DFT results

Bi₃OS₃ in P6₃/m by r²SCAN, intrinsic part, bands filled at 300 K => spin Hall conductivity in r2SCAN with the spin along its own flow 301 ħ/e S/cm, spin Hall conductivity in r2SCAN 182 ħ/e S/cm
HgCd₃Se₄ in P-43m by HSE06 with spin-orbit coupling => excess of the least direct gap over the band gap by HSE06 with spin-orbit coupling 0.00 eV, narrowing of HSE06's band gap by spin-orbit coupling 0.13 eV
La₃InTe₂ in C2/m by r2SCAN meta-GGA => calculated band gap 0.00 eV
monoclinic N₂O₄, (11-2) face by r²SCAN+rVV10 => surface energy 0.16 J/m²
ZnBe₂Te₃ in Imm2 by r²SCAN+rVV10 => volume 24.2 Å³ per atom
I-Cu₂WS₄ in I-42m by PBEsol, with the gap widened to HSE06's => electronic permittivity with the gap widened to HSE06's 6.1, static permittivity with the gap widened to HSE06's 6.5
Hf₃TiO₈ in I-42m, (100) face by r²SCAN+rVV10 => surface energy 1.83 J/m²
wolframite-type ScTaO₄ in P2/c, carriers: electrons by HSE06 with spin-orbit coupling where it matters, over all directions => mean electron effective mass 2.37 electron masses
Cu₂CdSiSe₂S₂ in C2 by r2SCAN meta-GGA => lattice thermal conductivity along a at 300 K by the Boltzmann equation in r2SCAN 3.03 W/(m K), lattice thermal conductivity along b at 300 K by the Boltzmann equation in r2SCAN 3.41 W/(m K), lattice thermal conductivity along c at 300 K by the Boltzmann equation in r2SCAN 3.51 W/(m K), free path beyond which half of the heat is carried at 300 K by the Boltzmann equation in r2SCAN 125.2 nm, mean lattice thermal conductivity with one isotope of each element at 300 K by the Boltzmann equation in r2SCAN 3.31 W/(m K), share of the heat-carrying phonons' scattering that is by four-phonon collisions at 300 K by the Boltzmann equation in r2SCAN 15.0 %
KSrNb2O6F in Immm by r2SCAN meta-GGA => formation energy -3.12 eV per atom
Cd₃MnTe₄ in Pmm2 by PBEsol+U, on the structure from r²SCAN, of the electrons alone, at long wavelengths => birefringence 0.016, refractive index 2.874
MgBeSn₂P₄ in I-4 by DD-r²SCANH with spin-orbit coupling => calculated band gap 1.95 eV
chalcopyrite MgSnP₂ by AMSET without the carriers' screening of phonons (r²SCAN's bands fitted to HSE06's, with spin-orbit coupling) => share of polar phonons in the pure crystal's scattering of electrons at 900 K 91 %, ratio of the best axis's peak power factor with electrons at 900 K by AMSET to the worst axis's at that doping 1.6, peak power factor with electrons at 900 K by AMSET along the best axis 47.4 μW/(cm K²), conductivity with 10¹⁹ electrons per cm³ at 900 K by AMSET 50 S/cm, mobility with 10¹⁹ electrons per cm³ at 900 K by AMSET 31 cm²/(V s)
Na₅Fe₃As₂O₁₀ in P1 by r²SCAN+U => density 4.46 g/cm³, energy above competing phases 141 meV/atom
Cu₂CdSiTe₂Se₂ in C2 by r2SCAN meta-GGA => formation energy -0.34 eV per atom
HfPd₁₅Sn₄ in P4/mmm by Meep, on r²SCAN+rVV10 => wire-grid extinction ratio at 365 nm 25.8 dB, wire-grid transmittance at 365 nm 67 %
Ag₂CdSnSeS₃ in P1 by HSE06+D3 => volume 24.4 Å³ per atom
TiV₂O₄ in Imma, temperature: 300, grain: 50 by HSE06 hybrid DFT (remark: without scattering by spins) => lattice thermal conductivity in its best direction at 300 K by the Boltzmann equation in HSE06 20.65 W/(m K), mean lattice thermal conductivity with one isotope of each element at 300 K by the Boltzmann equation in HSE06 13.05 W/(m K), lattice thermal conductivity along a at 300 K by the Boltzmann equation in HSE06 8.40 W/(m K), lattice thermal conductivity along b at 300 K by the Boltzmann equation in HSE06 20.65 W/(m K), lattice thermal conductivity along c at 300 K by the Boltzmann equation in HSE06 9.95 W/(m K)
Hf₂Te₃ in P6₃/mmc, (0001) face by r²SCAN+rVV10 => surface energy 0.17 J/m²
Y₃S₄ in C2/m by r²SCAN+rVV10 => shear modulus 47 GPa, Young's modulus 117 GPa
SrLaGaO₄ in P2₁2₁2₁ by HSE06 hybrid DFT => calculated band gap 5.43 eV
ZrVO₄ in P2/c by r²SCAN+U (remark: the crystal is unstable) => energy given off in reacting with ice 0.14 eV per molecule
Be₄TeO₇ in F-43m by DD-r²SCANH with spin-orbit coupling => calculated band gap 5.41 eV
BiPdSbO₆ in P312 by AMSET without the carriers' screening of phonons (r²SCAN's bands fitted to HSE06's, with spin-orbit coupling) => share of polar phonons in the pure crystal's scattering of electrons at 600 K 99 %, ratio of the best axis's peak power factor with electrons at 600 K by AMSET to the worst axis's at that doping 1.0, peak power factor with electrons at 600 K by AMSET along the best axis 2.6 μW/(cm K²), conductivity with 10¹⁹ electrons per cm³ at 600 K by AMSET 20 S/cm, mobility with 10¹⁹ electrons per cm³ at 600 K by AMSET 13 cm²/(V s)
V₂C in P-3m1 by r2SCAN meta-GGA => resistivity at 300 K of a square wire 8 nm wide in r2SCAN, with any correction for spin-orbit coupling 47.6 μΩ cm, Drude lifetime of the electrons at 300 K in r2SCAN, with any correction for spin-orbit coupling 26.9 fs, phonon-limited resistivity at 77 K by Ziman's formula 1.88 μΩ cm, plasma energy in r2SCAN, with any correction for spin-orbit coupling 2.75 eV, rise of the phonon-limited resistivity with temperature at 300 K in r2SCAN, with any correction for spin-orbit coupling 0.439 % per K, ratio of the highest to the lowest resistivity by direction in r2SCAN, with any correction for spin-orbit coupling 1.21
YCuIn₂ in I4/mmm by r²SCAN+rVV10 => shear modulus 46 GPa, Young's modulus 115 GPa
Zr₁₀Sn₃Bi₃ in P-62m by r2SCAN meta-GGA => net magnetic moment 0.00 μB per atom
MgTiF6 in R-3 by r²SCAN+U+rVV10 => formation energy -3.74 eV per atom
Ag₂InBS₄ in I-4 by r2SCAN meta-GGA => density 4.82 g/cm³, energy above competing phases 23 meV/atom, cohesive energy 3.72 eV/atom
Sr2Ir3Ga9 in C2/c by r2SCAN meta-GGA => ratio of the second-greatest to the greatest of the three principal plasma energies 0.93, share of sunlight that a flat surface absorbs 47 %, transmittance of daylight through a film 10 nm thick 28 %, plasmonic quality −ε1/ε2 at 633 nm 0.00, reflectance at 633 nm 44 %, contrast of the reflectance between polarisations at 633 nm 6 points
ZnMo2O7 in P21 by r2SCAN meta-GGA => density 3.39 g/cm³, energy above competing phases 52 meV/atom, cohesive energy 5.23 eV/atom
Zr₃CN₂ in P-3m1 by phonons alone in r²SCAN, at 300 K => mean free path of electrons at 300 K in r2SCAN, with any correction for spin-orbit coupling 6.0 nm, phonon-limited resistivity at 300 K in r2SCAN, with any correction for spin-orbit coupling 15.60 μΩ cm